Calculated properties

Crystal & Case & Functional & Average Born effective charge of Sc [e] & Average Born effective charge of Hf [e] & Average Born effective charge of Mo [e] & Average Born effective charge of O [e] \\
\hline
HfO2 with the monoclinic P21/c structure and dual cation substitution by Sc (6.25%) and Mo (3.12%) & stress-free, one quasi-random Hf29Sc2MoO64 cell & r2SCAN+rVV10 & 3.96 & 5.17 & 6.24 & -2.56 \\